First-principles data

When K₈Tl₃Ta₂O₆F₉ (space group I4mm, tetragonal) is calculated with r²SCAN with spin-orbit coupling, the r²SCAN spin-splitting energy ΔE at the VBM is 0.000 meV, the r2SCAN k-linear spin-splitting coefficient at the VBM is 0.08 eV Å, the proportion of Rashba-type spin texture at the VB edge calculated with r²SCAN is 77 %, the fraction of the valence-band-edge spin texture along a single axis (r2SCAN) is 92 % and the overall weight of one spin axis in the VB-edge spin texture with the r2SCAN meta-GGA is 50 %.
When BiSc₂SbO₈ (space group Imm2, orthorhombic) is calculated with r²SCAN with spin-orbit coupling, the r²SCAN spin-splitting energy ΔE at the VBM is 0.000 meV, the r2SCAN k-linear spin-splitting coefficient at the VBM is 0.00 eV Å, the proportion of Rashba-type spin texture at the VB edge calculated with r²SCAN is 0.00 %, the r²SCAN spin-splitting energy ΔE at the CBM is 4 meV and the linear-in-k spin-splitting parameter of the conduction band edge from r²SCAN is 0.22 eV Å.